Crystal & System & Theory & Remark & Energy of the transition state less that on the clean surface, both relative to the gas [eV] \\
\hline
the reaction H2* → 2 H* on Mo(110) precovered with 2.3 PhEt per nm² & 1.75 nm² cell, PhEt: ethylbenzene & rev-vdW-DF2 & this method missed its lab check on clean surfaces' barriers; the clean surface's cell may differ in width & 0.00 \\
reaction chd* → cyclo[CH2CHCHCHCHCH]* + H* on Ru(0001) precovered with 1.9 (EtCp) per nm² & 1.59 nm² cell, chd: 1,3-cyclohexadiene & RPBE//rev-vdW-DF2 & the clean surface's cell may differ in width & 1.05 \\
reaction Al(C2H5)3* → Al(C2H5)2* + C2H5* on Al-terminated θ-CuAl2(001) precovered with 2.2 dmap per nm² & 1.83 nm² cell, dmap: 1-dimethylamino-2-propoxide & rev-vdW-DF2 & this method missed its lab check on clean surfaces' barriers; the layer rearranges into a higher form than its reference, and a lower one may exist; it binds differently on the clean surface; the clean surface's cell may differ in width & 1.01 \\
reaction Rh(acac)3* → Rh(CH3C(O)CHC(CH2)O)(acac)2* + H* on Rh(111) precovered with 2.5 CH3 per nm² & 1.57 nm² cell, acac: acetylacetonate & RPBE//rev-vdW-DF2 & the search may have missed a lower arrangement of the layer & -0.20 \\
the reaction Ir(MeCp)(cod)* → Ir(cyclo[CCH2CH2CHCHCH2CH2CH])(MeCp)* + H* on Ir(111) precovered with 5.6 NH per nm² & 1.61 nm² cell, cod: 1,5-cyclooctadiene & optB88-vdW//rev-vdW-DF2 & the same calculation in rev-vdW-DF2 missed its lab check on clean surfaces' barriers; the layer has a lower arrangement that the search missed; the search may have missed a lower arrangement of the layer; it binds differently on the clean surface; the clean surface's value is doubtful & 0.74 \\
H loss from adsorbed SiH4 to give SiH3* and H* on the Ni/Si termination of NiSi(111) in the presence of preadsorbed Si (2.6 atoms nm⁻²) & A = 1.16 nm² & optB88-vdW//rev-vdW-DF2 & the same calculation in rev-vdW-DF2 missed its lab check on clean surfaces' barriers; the clean surface's value is doubtful; it binds differently on the clean surface & 0.16 \\